[r2SCAN meta-GGA] Hf2Ta2C3 [C2/m], (100) surface, ending in half a plane of C over HfTa: work function = 4.91 eV
[r2SCAN with HSE06 band edges] Zn2Si2SbAs3 [C2], Li_Zn center, under the most favorable growth conditions for the defect: formation energy ΔE_f with the Fermi level at the center of the bandgap = 0.54 eV
[r2SCAN+rVV10] SbTeSe3 [P21/m], (001) surface plane, terminated by a half layer of Se over Se and Sb and, on the other side, terminated by a half layer of Se over Te: average isotropic surface stress (positive = tensile) = -0.2 N/m
[HSE06 hybrid DFT] Ba3OS2 [P-3m1], (10-13) surface plane, terminated by a half layer of O over Ba, from the bulk band edges: CBM depth below vacuum = 1.32 eV